With r2SCAN ΔSCF, we obtain for an O atom (of a hydroxyl; neighbours Zn at 1.97 Å (which has 4 O), Zn at 2.15 Å (5 O), Ga at 2.18 Å (6 O); H at 0.983 Å; 0.98 Å from the defect) at interstitial H (charge -1; as a hydroxyl; nearest metals Zn at 2.5 Å, Ga at 2.6 Å, Ga at 2.6 Å, Zn at 2.7 Å and In at 3.0 Å) in amorphous InGaZnO4 (remark: a learned potential made the glass; it may ionize in a larger cell; metals trap two of the electrons, and in HSE06 such forms are almost never as stable as charge +1; includes a lasting rearrangement of the glass; without the cell's charged background, about 0.2 eV higher per unit of positive charge) a core-level O 1s binding-energy shift (relative to its element's mean in the defect-free film) of 0.90 eV.